First-principles data

| Compound | Symmetry | System | Functional | Remark | Surface energy [J/m2] |
|---|---|---|---|---|---|
| LaCoC2 | Amm2 | (110) surface, 11.8 Å slab | r2SCAN+rVV10 | - | 1.61 |
| CaPt2AlSi | P4/nmm | (100) surface, 12.4 Å film | N12 | doubtful: it includes the strain energy of another functional's geometry | 1.26 |
| V6Mo2Mn | C2/m | (001) surface, 6.3 Å slab | MACE-MPA-0 (machine-learned potential) | - | 3.16 |
| La2CuAl6Si4 | R-3m | (10-11) surface, 7.2 Å slab | PET-OMAD-S (machine-learned potential) | - | 1.11 |
| Ti3Mo2Al | P4/mmm | (110) surface, 9.1 Å slab | DFT (LDA) | doubtful: it includes the strain energy of another functional's geometry | 2.37 |
| BSi2As | I-42d | (110) surface, 9.0 Å slab | LAK | doubtful: it includes the strain energy of another functional's geometry | 1.72 |
| Ca3PbH2 | Cmcm | (110) surface, 13.9 Å slab | DFT-HSE06 | doubtful: it includes the strain energy of another functional's geometry | 0.85 |
| MgZn2O3 | Cc | (010) surface, 4.8 Å slab | DFT-HSE06 | - | 1.23 |
| YPd2Si | P63/mmc | (10-10) surface, 7.3 Å film | PET-OMAD-S (machine-learned potential) | - | 1.74 |
| Mg2Rh2Al | P4/mbm | (100) surface, 6.3 Å slab | DFT (LDA) | doubtful: it includes the strain energy of another functional's geometry | 2.05 |
| Pb3CdSeTe3 | Amm2 | (010) surface, 13.2 Å slab | PET-OMat-S (machine-learned potential) | doubtful: the cell's symmetry or starting geometry may have kept it from a lower structure | 0.34 |
| AuAg | P-6m2 | (11-20) surface, 8.6 Å slab | EAM (force field) | - | 1.12 |
| ordered In0.5Al0.5Sb0.5As0.5 | P3m1 | (11-20) surface, 13.0 Å slab | DFT-HSE06 | - | 0.50 |
| BaSiO3 | P2_12_12_1 | (001) surface, 12.4 Å slab | PBEsol+D3 | doubtful: it includes the strain energy of another functional's geometry | 0.65 |
| InAu2Sb | Pmmn | (100) surface, 8.7 Å slab | DFT (LDA) | doubtful: it includes the strain energy of another functional's geometry | 0.98 |
| Hf4CoP | P4/mcc | (101) surface, 4.0 Å slab | DFT-PBEsol | - | 2.01 |
| LiInSi2O6 pyroxene | - | (001) surface, 10.1 Å slab | DFT-PBEsol | - | 1.30 |
| Hf6C3N2O | C2/m | (100) surface, 13.7 Å slab | DFT-PBEsol | - | 2.11 |
| Sc2SbSe | Pmmn | (001) surface, 20.7 Å slab | PET-MAD-S 1.6 (machine-learned potential) | - | 1.09 |
| HfTaC2 | P4/nmm | (100) surface, 6.4 Å slab | PET-OMat-S (machine-learned potential) | - | 3.08 |
| Ag4Cu | I4/m | (100) surface, 9.5 Å slab | r2SCAN+SOC | doubtful: it includes the strain energy of another functional's geometry | 1.19 |
| SrPdP | I41md | (100) surface, 6.3 Å film | r2SCAN+SOC | doubtful: it includes the strain energy of another functional's geometry | 1.14 |
| La2Rh2Pd | P4/mbm | (100) surface, 3.7 Å film | r2SCAN+SOC | doubtful: it includes the strain energy of another functional's geometry | 1.07 |
| CoPt3Ni2 | C2/m | (100) surface, 6.5 Å slab | r2SCAN+rVV10 | - | 2.02 |
| BaCuPS4 | I-4 | (100) surface, 16.9 Å film | PET-OMat-S (machine-learned potential) | - | 0.12 |
| PtCu3Zn | C2/m | (100) surface, 8.2 Å slab | DFT-PBEsol | - | 1.61 |
| Y2NiAl4Si2 | I4/mmm | (101) surface, 8.0 Å slab | DFT-HSE06 | doubtful: it includes the strain energy of another functional's geometry | 1.44 |
| MgIrGe | P-62m | (10-10) surface, 5.7 Å slab | SevenNet-0 (machine-learned potential) | - | 1.25 |
| InSn3Bi | P2_1/m | (001) surface, 8.7 Å slab | DFT-HSE06 | doubtful: it includes the strain energy of another functional's geometry | 0.32 |
| Mg3IrAu2 | P4/mmm | (110) surface, 6.6 Å film | HSE03 | doubtful: it includes the strain energy of another functional's geometry | 1.24 |
| Bi2O2S | Pnnm | (001) surface, 9.5 Å film | vdW-DF3-opt1 | doubtful: it includes the strain energy of another functional's geometry | 0.91 |
| NbFe2In | Fm-3m | (110) surface, 6.4 Å film | DFT-r2SCAN | doubtful: the reference from which the result counts may be unsound | 1.49 |